DFT results

| crystal | space group | case | functional | remark | result |
|---|---|---|---|---|---|
| N dopant at the O site of amorphous Ga-Zn-O with cation ratio Ga:Zn = 1:5 | - | O site whose first shell was Zn at 1.93, 1.95, 1.95 and 2.02 Å, electron chemical potential at the CBM, atomic chemical potentials set by ½N2 and ½O2 | DD-PBE0 | a learned potential made the glass; not checked against measurements, and a related check on crystals missed; a single hole may be bound too weakly; one site in one model | energy of formation for charge state 0 4.79 eV |
| CHCO* → CH* + CO* on Ru(0001) | - | - | rev-vdW-DF2 | not checked against measurements | surface reaction energy ΔE, each adsorbate in its own cell -0.89 eV |
| single F-for-Al substitution 2.2 Å under the mixed Al–Rh termination of RhAl(110) | - | F does not stay on-site when relaxed | RPBE on rescaled rev-vdW-DF2 geometries | the same calculation in rev-vdW-DF2 missed its lab check on pure metals | ΔE for host + HF(g) → host with F replacing one Al + ½ H2(g) + Al(s) 5.28 eV; E_segr from a like site at 4.3 Å depth to this site (negative if exothermic) 0.09 eV |
| bare Si(100), with buckled dimers (p(2×2)) | - | etch step (*Si)2(*SiF)SiF → the surface without it + SiF2(g) (SiF2 leaving, with its neighbour's F; once the site has reacted with 1 F2), 1.18 nm² cell | HSE06-D3(BJ)//r2SCAN+rVV10 | r2SCAN+rVV10 missed its lab check on barriers; for the first to leave a perfect terrace; it's only for a move to another site; other bonds change too; the saddle may be that of another motion | effective barrier including desorption, defined as the largest rise from any state to a later state 5.00 eV |
| single H atom adsorbed on clean TiN(111) with Ti as the outermost layer | - | - | rev-vdW-DF2 | the program warned about an electronic state | nearest-neighbour distance to Ti at the preferred adsorption site 1.98 Å; had at the global-minimum site (zero at the clean surface's outermost atom) 1.00 Å; net atomic charge from Bader analysis at the most stable site -0.68 e; Hirshfeld spin moment (absolute value) of the adsorbed atom at its global-minimum adsorption site 0.02 μ_B |
| gas-phase dissociative electron attachment e⁻ + Sn(dmamp)2 → Sn(dmamp) + dmamp⁻ | - | dmamp: 1-dimethylamino-2-methyl-2-propoxo | PBE0-D3(BJ)//ωB97X-D3(BJ) | not checked against measurements | thermodynamic threshold (T = 0 K) 1.99 eV |
| amorphous Si3N4 with 4.3 NH2 and 4.3 NH per nm² | - | MoO2Cl2 adsorbed on a full inhibitor layer of benzotriazole (bound by benzotriazole + NH2* → C6H4N3* + NH3; 3.4 per nm²), 1.16 nm² cell | transition-state theory on r2SCAN+rVV10 | not checked against measurements; one patch of a glass that a learned potential made; the slab has a lower form; with estimated vibrations | molecular desorption activation energy from the local Arrhenius slope at 400 °C 0.81 eV; log10 of the prefactor of molecular desorption in s⁻¹ at 400 °C 17.7; log10 of the rate coefficient for molecular desorption in s⁻¹ at 250 °C 9.9; log10 of the rate coefficient for molecular desorption in s⁻¹ at 400 °C 11.7; log10 of the rate coefficient for molecular desorption in s⁻¹ at 550 °C 12.7 |
| bare (110) face of molybdenum | - | reaction SiH3(NiPr2) → SiH2(NiPr2)* + H* (SiH3(NiPr2) = (diisopropylamino)silane) at a full inhibitor layer of butanethiol (bound by BuSH → C4H9S* + ½ H2; 5.9 per nm²), less one molecule per cell,, lateral cell area 1.54 nm², under 10 Pa of gas | transition-state theory on optB88-vdW//r2SCAN+rVV10 | not checked against measurements; from a constrained structure, not a true saddle; the top may be a constrained point on the way into the layer; with estimated vibrations | activation energy for reaction out of the adsorbed state from the Arrhenius equation at 250 °C 1.29 eV; log10[k(250 °C)/s⁻¹] for the adsorbed precursor state reacting -0.3; log10 of the reaction probability at 250 °C -12.8 |
| formation of the OH⁻ fragment ion from gas-phase VO2(OH)⁻ by neutral loss of VO2 | - | - | ωB97M-V//ωB97X-D3(BJ) | not checked against measurements; unsure, as CCSD(T) disagrees | E_diss at 0 K 5.36 eV |
| bare anatase TiO2(101) | - | ordered monolayer of the thiol C12H26S (R-SH → RS* + H*, R = dodecyl, H* on a surface anion), 5.17 molecules per nm², 2 per cell | r2SCAN+rVV10 on rev-vdW-DF2 geometries | this kind of calculation missed its lab check; such changes were mostly too negative; protons moved, so the layer isn't quite the equation's product | change in work function after coating, taken as the vacuum-level step with band bending neglected -1.26 eV |
| added aluminum atom in amorphous SiOₓ at x = 1.5 | - | charge state +1, EF at midgap, averaged over the lowest-energy site of each cell | DD-PBE0 on r2SCAN geometries | not checked against measurements; the glass is a bond-switching model | dissolution energy with respect to a free Al atom -1.73 eV |
| gas-phase reaction Rh(EtCp)(C2H4)2 + H2 → RhH(C2H4)2 + EtCpH | - | - | transition-state theory on ωB97M(2)//PBE0-D3(BJ) | not checked against measurements; the saddle lies below the separated products; far from the other functionals; oxidative addition wasn't searched | log10 of the effective first-order rate constant in s⁻¹ for 100 Pa of coreactant at 200 °C -16.4; log10 of the effective first-order rate constant in s⁻¹ for 100 Pa of coreactant at 300 °C -12.9; log10 of the effective first-order rate constant in s⁻¹ for 100 Pa of coreactant at 400 °C -10.4 |
| fluorinated silica glass (SiOF) at 7 at.% F (simulated as Si36F8O68) | - | reaction Si-O + H2 → Si-H + H-O of one molecule with one Si-O bond, for a single 1.62 Å bond selected for its low transition-state energy, attacked Si coordinated by 1 F and 3 O, leaving O by 2 Si, Si–O–Si angle 122° | PBE0-D3(BJ) on r2SCAN+rVV10 geometries | the same calculation in r2SCAN+rVV10 missed its lab check on reaction energies; the glass is a bond-switching model | ΔE_rxn (vs. free molecule + empty glass, negative = favourable) 1.08 eV |
| a-In–Ga–Zn–O with cation ratio In:Ga:Zn = 1:3:2 | - | Zn atom (neighbours O at 1.89, 1.90 and 1.94 Å; nearest metal Zn at 2.94 Å; 1.88 Å from the defect) at an O vacancy (charge +1; the missing O was bonded to 1 In, 1 Ga and 2 Zn; nearest metals Ga at 1.6 Å, Zn at 1.9 Å, Zn at 2.3 Å, In at 2.7 Å and Ga at 3.5 Å) | DFT-r2SCAN | a learned potential made the glass; this form is never the stable one in HSE06 | local s spin magnetization inside the PAW sphere 0.005 electrons; p-orbital spin population in the atom's PAW sphere 0.019 electrons; d-projected spin population within the atomic PAW sphere 0.020 electrons |
| Zr3Al | Pm-3m | Al vacancy | RPBE | the same calculation in r2SCAN missed its lab check on diffusion in compounds | migration energy barrier 2.04 eV; activation energy for diffusion (formation + migration), stoichiometric crystal at 300 °C 4.19 eV |
| the gas-phase dissociative electron attachment e⁻ + AlCl2(OiPr) → AlCl2⁻ + OiPr | - | - | CCSD(T)//ωB97X-D3(BJ) | not checked against measurements | thermodynamic threshold (T = 0 K) 2.67 eV |
| 3C-silicon carbide | - | substitutional vanadium impurity at the C site, 1E20 defects/cm3 of charge +3, V shifted off its lattice site (interstitial-like, adjacent vacancy), no phonon scattering by carriers, single-mode RTA, 300 K | HSE06 (partly with r2SCAN force constants) + T-matrix and Boltzmann transport | the same calculation in r2SCAN missed its lab check on dopants that give free carriers; the defect's scattering is probably a little low; may not be converged in the phonon mesh | phonon frequency at 50% thermal conductivity accumulation 1.9 THz; cutoff phonon mean free path for 50% accumulation of κ_lat 3900 nm |
| pair of neutral P and Kr atoms in vacuum | - | most stable electronic state found, E = 0 for the dissociated atoms | scalar-relativistic PBE0 | not checked against measurements | energy relative to the separated atoms at R = 3 Å 0.234 eV; energy relative to the separated atoms at R = 3.25 Å 0.099 eV; energy relative to the separated atoms at R = 3.5 Å 0.038 eV |
| AlN(0001), with NH2 on three in four of the top Al atoms and NH3 on the rest | - | reaction NH2* + EtOH → OEt* + NH3 (EtOH = ethanol), 1.00 nm² cell | ωB97M-V//r2SCAN+rVV10 | not checked against measurements; the gaseous product is hardly bound there; the polar slab has an unscreened field | adsorbed-product state energy with respect to the isolated reactants 2.35 eV |
| Ge2MgY2 | P4/mbm | relaxed using the r2SCAN functional | DFT-HSE06 | - | ballistic conductance per unit area across the (001) plane 0.259 ×10¹⁵ S/m²; ballistic conductance per unit area across the (100) plane 0.171 ×10¹⁵ S/m²; ballistic conductance per unit area across the (110) plane 0.163 ×10¹⁵ S/m²; ballistic conductance per unit area across the (101) plane 0.250 ×10¹⁵ S/m²; ballistic conductance per unit area across the (111) plane 0.239 ×10¹⁵ S/m² |
| N3Nb4 | I4/mmm | Ru_i center | PBEsol on r2SCAN geometries | not checked against measurements | dissolution energy of Ru, referenced to bulk Ru 5.28 eV |
| wurtzite gallium nitride | P63mc | Fe_Ga center, neutral defect with 5 unpaired electrons | DFT-r2SCAN | - | on-site force constant of Fe along the softest direction 17.2 eV/Å²; intermediate principal on-site spring constant k_mid of iron 17.8 eV/Å²; on-site IFC of Fe (stiffest axis) 17.8 eV/Å² |
| a 2-atom Au cluster on Rh(111) | - | unreacted with the surface | DFT-PBEsol | the same calculation in r2SCAN+rVV10 missed its lab check | energy of the heaped or upright form less the flat-lying form 1.61 eV |
| isolated Al adatom on C2/m-phase CuAl(001) with Al/Cu termination | - | lowest-energy termination of the ideal cut, indices refer to the β = 125° cell | DFT-PBEsol | the same calculation in r2SCAN missed its lab check on pure metals' adatoms | migration energy Em for motion along [0-10] 0.46 eV; total activation energy of diffusion (E_form + E_mig) in the [0-10] direction, stoichiometric crystal at 300 °C 0.87 eV; diffusion barrier Em perpendicular to [0-10] 0.92 eV; Ea of diffusion ⊥ [0-10], formation energy included, stoichiometric crystal at 300 °C 1.33 eV |
| the aqueous cleavage of the Al-O bond of Al(OH)2(H2O)-OSi(OH)3 (a cluster model of a silicate of Al) by water | - | 3 further explicit waters, in pure water, hydrolysis | r2SCAN-D4/SMD//B3LYP-D4 | this method missed its lab check; the metal has fewer neighbors than in many solids, so may react far more easily than its film; the metal may hold too few waters; ωB97M-V's barriers on metals are below measured ones; forms with a further bridge, which can be much lower, were left out | largest free energy barrier at 25 °C measured from the reactants or any preceding minimum 40.5 kJ mol⁻¹; decadic logarithm of the Eyring–Polanyi rate per bond in s⁻¹ at 25 °C in neat water 5.7 |
| gas-phase reaction AlMe2(nBu) → AlHMe2 + C4H8 | - | C4H8: 1-butene | PBE0-D3(BJ) | the same calculation in ωB97M-V missed its lab check; the saddle lies below the separated products | one-step activation enthalpy at 298 K 113.1 kJ mol⁻¹; single-step entropy of activation, ΔS‡, at 298 K and 1 bar -8 J/(mol K) |
| SiBCN glass (H atomic fraction 8%, model stoichiometry Si28B24N54C8H10) | - | one Kr atom, at rest in the lowest-energy site of one cell, centered 2.99 Å from the nearest atom of the pristine glass, shortest contact Kr–H 2.99 Å | r2SCAN+rVV10 | the glass is a bond-switching model | highest harmonic vibrational wavenumber of the guest in the rigid glass 90 cm-1; guest harm. vib. freq. (2nd highest, glass fixed) 50 cm-1; rigid-host harmonic frequency ω of guest mode 3 (in descending order of frequency) 40 cm-1 |
| amorphous SiO2 with 4.1 OH per nm² | - | reaction O-H* + Ru(PhEt)(Et-chd) → O-Ru(PhEt)(Et-chd·H)* (Ru(PhEt)(Et-chd) = (1-ethyl-1,4-cyclohexadiene)(ethylbenzene)ruthenium) at a full inhibitor layer of (dimethylamino)trimethylsilane (bound by SiMe3(NMe2) + H* → SiC3H9* + C2H7N; 2.8 per nm²), 1.45 nm² cell, gas at 10 Pa | transition-state theory on HSE06-D3(BJ)//r2SCAN+rVV10 | not checked against measurements; a higher saddle may lie on the way; a spectator ligand has slipped on or left its metal; an unconfirmed saddle; crowded by its periodic images; one patch of a glass that a learned potential made; the slab has a lower form; with estimated vibrations | activation energy for reaction out of the adsorbed state from the Arrhenius equation at 250 °C 3.87 eV; log10[k(250 °C)/s⁻¹] for the adsorbed precursor state reacting -24.3; log10 of the gross forward rate per site in s⁻¹ at 250 °C, not corrected for the reverse reaction -33.5 |
| pre-reaction complex of the gas-phase protolysis InCl3 + HI → InCl2I + HCl | - | spin multiplicity 1 | ωB97M-V//ωB97X-D3(BJ) | not checked against measurements | enthalpy minus the summed enthalpies of the isolated reactants, all at 298 K -32.7 kJ mol⁻¹ |
| short-circuited Zr(0001)/wurtzite GaN(0001)/Zr(0001) capacitor | - | 8 cation planes thick, hcp Zr strained to fit the film, single domain | r2SCAN+rVV10 | not checked against measurements; an electrode reconstructed; an interface reacted | out-of-plane polarization Pz of the film's central structure, evaluated at zero field with the nonpolar layered hexagonal phase as the reference 137.0 μC cm⁻²; mid-film electric displacement 140.8 μC cm⁻²; out-of-plane strain at the film center relative to bulk with the same in-plane lattice parameters 0.1 % |
| a-C:H (36% H) containing one added Ca atom | - | charge state +2, EF at midgap, averaged over the lowest-energy site of each cell | PBEsol on r2SCAN geometries | not checked against measurements; the glass is a bond-switching model; the glass settled further in some cells | dissolution energy relative to bulk Ca 1.45 eV; dissolution energy with respect to a free Ca atom -0.66 eV |
| chlorine incorporated in place of oxygen in the amorphous InGaZnO4 network | - | average over sites | DD-PBE0 | a learned potential made the glass; not checked against measurements | V_O filling energy per ½Cl2 (charge 0 vacant, +1 occupied, εF at the CBM, negative if energy is released) -1.40 eV; V_O filling energy per ½Cl2 (charge +2 vacant, +1 occupied, εF at the CBM, negative if energy is released) -2.28 eV |